Calculated properties

r2SCAN meta-GGA gives cubic NiPt (Fd3̄m, no. 227) a calculated density of 15.85 g/cc, a ΔE vs. competing phases of 57 meV/atom, a cohesive energy of 5.24 eV per atom and a D(E_F) of 0.94 per eV per atom.

r2SCAN meta-GGA gives ScIn(BO3)2 (R-3) a calculated density of 4.49 g/cc, a ΔE vs. competing phases of -3 meV/atom and a cohesive energy of 6.37 eV per atom.

r2SCAN+rVV10 predicts that monoclinic Cs₂Ag₃Cu₃Ge₈Si₆S₂₄ (P2, no. 3) has a K_0 of 41 GPa.

r2SCAN meta-GGA gives orthorhombic germanium monoxide (GeO) (P2₁2₁2₁, no. 19) a modulus of elasticity in shear of 19 GPa and a Young's modulus of elasticity of 47 GPa.

HSE06 hybrid DFT gives orthorhombic ordered W₀.₅Mo₀.₅Te₂ (Pmmn, no. 59) a computed smallest valence-to-conduction band separation at the same k-point of 1.43 eV and a computed band gap with SOC of 1.09 eV.

r2SCAN meta-GGA gives the (102) surface of KNiGa4Ge2 (P4/mmm) (no spin) (remark: perhaps lowered by a distortion) a γ_surf of 0.48 J/m^2.

HSE06 hybrid DFT predicts that rhombohedral LiTiIO₆ (R3̄, no. 148) has a computed E_g of 3.98 eV.

r2SCAN+rVV10 gives AlGeO2(AsO4) (P1) a V/N of 13.3 Å3/atom.

r2SCAN meta-GGA gives monoclinic YAgF₄ (Cm, no. 8) a single-particle level of the hole polaron measured from the VBM of 3.20 eV and an E_ST(h⁺) of 1.47 eV.

r2SCAN meta-GGA predicts that monoclinic ordered Ga₀.₇₅Al₀.₂₅N (Cm, no. 8) has a V/N of 11.2 Å3/atom.

r2SCAN meta-GGA predicts that hexagonal ordered Ge₀.₂₅Si₀.₇₅C (P6₃mc, no. 186) has a modulus of elasticity in shear of 191 GPa and a Young's modulus of elasticity of 443 GPa.

r2SCAN meta-GGA predicts that triclinic Sr₁₆PaRuTa₆O₂₄N₈ (P1, no. 1) has a V/N of 15.0 Å3/atom.

the study of adsorption in BEEF-vdW (on RPBE's structures) gives the (001) alpha-molybdenum disilicide surface (I4/mmm, no. 139) (slab: large) a σ(E_ads) of CO from the BEEF-vdW ensemble of 0.15 eV.

r2SCAN+rVV10 predicts that the (100) tetragonal ordered Rb₀.₅K₀.₅Sn surface (I4₁/acd, no. 142) has a γ_surf of 0.32 J/m^2.

RPBE predicts that the (100) cubic Mo₆Ni₆C surface (Fd3̄m, no. 227) has an E_ads(H) from RPBE of -0.62 eV, a CO adsorption energy (RPBE) of -1.49 eV and a RPBE ΔΔE_ads (H − CO) of 0.86 eV.

r2SCAN+rVV10 predicts that the (110) surface of Tl3GaTe4 (I-42m) has an E_vac − E_VBM of 4.46 eV.